Calculated properties

With r2SCAN+rVV10 with HSE06 band edges, we obtain for a missing Mg atom in Mg3Se2S in #9 (crystallographic site 4a located at 0.02, 0.42, 0.01) (remark: further charges may be stable) a transition level (+2/-1) above Ev of 0.93 eV, a transition level (+2/-1) below Ec of 2.92 eV, a double acceptor level (-1/-2) above Ev of 2.38 eV and a double acceptor level (-1/-2) below Ec of 1.47 eV.
Calculations on H in an interstitial position in RuGa2 in #70 with HSE06 yield a donor level (+1/0) above Ev of 0.58 eV and a donor level (+1/0) below Ec of 0.00 eV.
With HSE06, we obtain for a (101)-oriented BST 50/50 surface in #123 (terminated by half a layer of BaO, with TiO2 beneath, from the bulk band edges) a VBM depth below vacuum of 6.37 eV.
With r2SCAN+U, we obtain for a random alloy of LuVxNi1−xO3 (x = 0.5) in #62 a mean first-shell distance R for V–O pairs of 1.95 Å and a mean first-shell distance R for Ni–O pairs of 2.06 Å.
With r2SCAN, we obtain for a self-trapped hole in Cd2(SO4)(OH)2 in #15 a stabilisation energy of the self-trapped state of 0.66 eV, a level position above the VBM of 2.06 eV and a structural distortion energy ΔE_dist of 1.40 eV.
With r2SCAN, we obtain for a (110)-oriented α-phosphorus(V) nitride surface in #15 (terminated by half a layer of P2N4, with P beneath) an outward relaxation of surface P atoms relative to the slab center of -0.40 Å and an outward relaxation of surface N atoms relative to the slab center of -0.15 Å.
Calculations on a F atom occupying an O lattice site next to a missing Y atom in cubic yttrium sesquioxide in #206 with HSE06 (remark: the host may rearrange around F_O–v_Y(+2); shallow levels aren't counted) yield a highest stable charge state of 2 e.
With r2SCAN, we obtain for Ba on Hf's site next to a vacancy of O in monoclinic HfO2 in P21/c (remark: the host may rearrange around Ba_Hf–v_O(+2); a lower state of Ba_Hf–v_O(+2) may be missing) a transition level (+2/0) above Ev of 0.16 eV.
With r2SCAN, we obtain for the (10-11) surface of YCo3 in R-3m (ending in half a plane of Y over Co) an outward relaxation of surface Y atoms relative to the slab center of -0.35 Å.
With r2SCAN, we obtain for a neutral missing Mo atom in MoFe2B4 in #71 (Mo-rich) a formation energy of the unrelaxed defect of 1.93 eV and a change in net magnetic moment of 0.0 Bohr magnetons.
Calculations on H in an interstitial position in corundum-type diindium trioxide (at the chemical potential limit most favorable to the defect) with r2SCAN with HSE06 band edges yield an E_form at the VBM (q = +1) of -1.82 eV and an E_form at the VBM (q = 0) of 0.90 eV.
Calculations on the (010) surface of Zn(NO3)2·2H2O in P21/c (ending in O over O, N, H, half a plane of O, H and Zn, from the bulk band edges) with r2SCAN+rVV10 yield a VBM depth below vacuum of 7.48 eV.
With r2SCAN with HSE06 band edges, we obtain for interstitial Hf in HfZrO4 in P21 (remark: further charges may be stable) an unpaired-spin count for q = +4 of 0.00, an unpaired-spin count for q = +3 of 1, an unpaired-spin count for q = +2 of 0.00, an unpaired-spin count for q = +1 of 1 and an unpaired-spin count for q = 0 of 0.00.
Calculations on a (100)-oriented BaGe(AsO4)2 surface in #12 (O-terminated, with O and As beneath) with r2SCAN yield a surface energy of 0.81 J/m^2.
Calculations on a (110)-oriented Tm2Ni2Sn surface in #127 (Tm-terminated, with 2 Sn beneath) with r2SCAN yield a work function Φ of 3.44 eV.
Calculations on a (10-10)-oriented MAX-phase Cr2GaN surface (Ga-terminated, with 2 Cr beneath) with r2SCAN yield a surface energy of 1.48 J/m^2.
Calculations on a (111)-oriented Ru2HfSi surface in #225 (terminated by half a layer of Ru, with Hf beneath, from the bulk band edges) with HSE06 yield a VBM depth below vacuum of 3.38 eV.
With r2SCAN, we obtain for a (001)-oriented Ti3P-type La3Ge surface (La-terminated, with Ge (out of LaGe) and 2 La beneath) a work function Φ of 2.90 eV.
Calculations on interstitial H in Ag2In2TeSe3 in C2 with HSE06 yield a donor level (+1/0) above Ev of 0.92 eV and a donor level (+1/0) below Ec of 0.01 eV.
Calculations on a N atom occupying an O lattice site next to a N atom occupying an O lattice site in B1 magnesium monoxide with PBE0 (remark: N_O–N_O(+4) may not be converged) yield a transition level (+4/+3) above Ev of 0.57 eV.
Calculations on a (131)-oriented LaNiGa2 surface in #65 (Ni-terminated, with Ga beneath) with r2SCAN yield a surface energy of 1.13 J/m^2.
With r2SCAN, we obtain for a N atom occupying an O lattice site next to a missing O atom in indium gallium zinc oxide in #10 (ordered alloy) a metastable triple donor level (+3/+2) above Ev of -0.82 eV, a metastable donor level (+1/0) above Ev of 1.95 eV and a metastable acceptor level (0/-1) above Ev of 1.83 eV.
With r2SCAN+rVV10 with HSE06 band edges, we obtain for a La atom occupying an In lattice site in cubic indium monoarsenide in #216 (at the chemical potential limit most favorable to the defect) a formation energy for EF in the middle of the band gap of 2.09 eV.
With r2SCAN with HSE06 band edges, we obtain for H in an interstitial position in Bi2GeO5 in #36 (at the chemical potential limit most favorable to the defect) an E_form at the VBM (q = +1) of -1.54 eV and an E_form at the VBM (q = -1) of 4.52 eV.
With r2SCAN with HSE06 band edges, we obtain for a Te atom occupying a Sb lattice site in valentinite (antimony sesquioxide) (at the chemical potential limit most favorable to the defect) a formation energy for EF in the middle of the band gap of 0.87 eV.
Calculations on a neutral missing Ga atom in ordered In1.5Ga0.5O3 in #148 (lattice site 3a (0 0 0), μ_Ga at the Ga-rich limit) with r2SCAN yield an energy of formation of 9.81 eV.
Calculations on a (001)-oriented orthorhombic distrontium silicide surface in #62 (Sr-terminated, with Si beneath, from the bulk band edges) with r2SCAN yield an electron affinity (EA) of 1.80 eV.
With r2SCAN, we obtain for a (010)-oriented double perovskite Sr2HoRuO6 surface (O-terminated, with O and Sr beneath) (remark: 4f levels left out) a theoretical band gap at the surface of 0.85 eV.
Calculations on a F atom occupying a S lattice site in Zn4BeS5 in #119 (2c site (0, 0.5, 0.25), most favorable growth conditions for this defect) with r2SCAN with HSE06 band edges yield an E_form at the VBM (q = +1) of 0.40 eV, an E_form at the VBM (q = 0) of 3.17 eV and an E_form at the VBM (q = -1) of 5.38 eV.
With HSE06, we obtain for a random alloy of (AgxCu1−x)2CdSiS4 (x = 0.125) in #31 a theoretical band-gap energy (incl. SOC) of 2.28 eV and a theoretical band gap bowing parameter of 0.24 eV.
Calculations on a dilute F atom occupying a N lattice site in delta-tungsten mononitride in #187 with r2SCAN (remark: with a chemical potential of -0.94 eV for the replaced atom) yield an enthalpy of solution from the pure element of -0.25 eV.
With r2SCAN, we obtain for a (011)-oriented Na2CrO4·4H2O surface in #14 (H-terminated, with half a layer of O, half a layer of O, H, NaH2 and OH2 beneath) an outward relaxation of surface H atoms relative to the slab center of -0.09 Å.